| Formula | Symmetry | System | Method | Remark | Result |
|---|---|---|---|---|---|
| GaN | - | interstitial tungsten, net spin 2 μB at charge +2 and 1 μB at charge +1, in a metastable form at charge +2 | r2SCAN + one-dimensional multiphonon theory with HSE06 coupling | the carrier changes its orbital on the way; such values missed their lab check badly, and real capture can be far faster | direct MPE electron capture cross section at room temperature (initial charge +2) 6.7e-14 cm² |
| beta-Si3N4 | - | substitutional palladium on the silicon site, net spin 2 μB at charge 0 and 3 μB at charge -1 | r2SCAN + one-dimensional multiphonon theory with HSE06 coupling | the spin is unsure; a lower electronic state was found; other routes probably dominate; such values missed their lab check badly, and real capture can be far faster | direct MPE hole capture cross section at room temperature (initial charge -1) 1.3e-15 cm² |
| Si | - | interstitial fluorine paired with substitutional gold, net spin 2 μB at charge 0 and 1 μB at charge -1 | HISS + one-dimensional multiphonon theory with HSE06 coupling | it has rearranged away from the named sites; the spin is unsure; one vibration describes it poorly; from an extrapolated curve; such values missed their lab check badly, and real capture can be far faster | direct MPE electron capture cross section at room temperature (initial charge 0) 9.8e-16 cm² |
| monoclinic HfO2 | - | interstitial nitrogen paired with interstitial hydrogen, net spin 1 μB at charge +1 and 0 μB at charge 0, in a metastable form at charge +1 | r2SCAN + one-dimensional multiphonon theory with HSE06 coupling | one charge is never the lowest (negative U); other routes probably dominate; such values missed their lab check badly, and real capture can be far faster | direct MPE electron capture cross section at room temperature (initial charge +1) 4.7e-23 cm² |
| 4H-SiC | - | substitutional silver on the silicon site, on the hexagonal site of Si, net spin 2 μB at charge -1 and 1 μB at charge -2 | HISS + one-dimensional multiphonon theory with HSE06 coupling | the spin is unsure; from an extrapolated curve; other routes probably dominate; such values missed their lab check badly, and real capture can be far faster | direct MPE electron capture cross section at room temperature (initial charge -1) 1.1e-22 cm² |
| monoclinic InGaZnO4 | P2/m | oxygen–indium divacancy, with its cations ordered, on the In site with 6 O neighbours at a mean 2.19 Å and the O site with 3 In + 1 Zn neighbours at a mean 2.12 Å, net spin 2 μB at charge +1 and 1 μB at charge 0 | DD-r2SCAN + one-dimensional multiphonon theory with HSE06 coupling | one charge is never the lowest (negative U); from an extrapolated curve; such values missed their lab check badly, and real capture can be far faster | direct MPE hole capture cross section at room temperature (initial charge 0) 2.3e-15 cm² |